{"formula": "rhombohedral NbS₂", "sg": "R3̄m", "case": "+1.2% (0001) biaxial strain", "xc": "PBEsol+DMFT", "theoretical E_g [eV]": 0.00, "expt.": "unstrained NbS2 (phase not stated): band gap 0 eV (a metal, no gap)"}
{"formula": "monoclinic Te₂SeSO₈", "sg": "Cm", "case": "under uniaxial strain of -1.6% in the [100] direction", "xc": "mBEEF", "theoretical E_g [eV]": 3.34}
{"formula": "cubic SnRhTiLi", "sg": "F4̄3m", "xc": "HSE06", "theoretical E_g [eV]": 1.69}
{"formula": "monoclinic PtV₂Nb₂", "sg": "P2/m", "xc": "revTPSS", "theoretical E_g [eV]": 0.00}
{"formula": "monoclinic C₄H₉N₅", "sg": "C2/c", "case": "-1.5% (001) biaxial strain", "xc": "SG4", "theoretical E_g [eV]": 5.16}
{"formula": "NiCr2SnO6", "sg": "R3", "case": "+1.5% biaxial strain in the (11-20) plane", "xc": "AK13", "theoretical E_g [eV]": 1.85}
{"formula": "monoclinic Al₂Ga₂NP₃", "sg": "Cm", "xc": "r2SCAN+SOC", "theoretical E_g [eV]": 0.68}
{"formula": "triclinic NiRhVTa₅", "sg": "P1", "xc": "r2SCAN+rVV10", "theoretical E_g [eV]": 0.00}
{"formula": "orthorhombic Pd₃BaGe", "sg": "Imma", "xc": "rev-vdW-DF2", "theoretical E_g [eV]": 0.00}
{"formula": "rhombohedral FeLa₂LiO₆", "sg": "R3̄", "xc": "PBEsol+U", "remark": "not the ground state", "theoretical E_g [eV]": 1.33}
{"formula": "Ba3LaZn4", "sg": "P4/mmm", "xc": "mBEEF", "theoretical E_g [eV]": 0.00}
{"formula": "cubic Kr", "sg": "Im3̄m", "xc": "evGW@r2SCAN", "theoretical E_g [eV]": 12.61, "expt.": "Kr (solid): band gap 11.6 eV (direct)"}